Calculated properties

Al at the interface of a Σ13 (510)[001] symmetric tilt bicrystal of fcc Cu, dopant on Cu site, 1.02 dopant atoms/nm²; r²SCAN; smallest distance between an aluminum atom and any copper atom: 2.59 Å; QTAIM (Bader) atomic charge of the Al solute: 1.30 e; extra boundary-normal displacement of the grains compared with the clean boundary (positive = expansion): 0.01 Å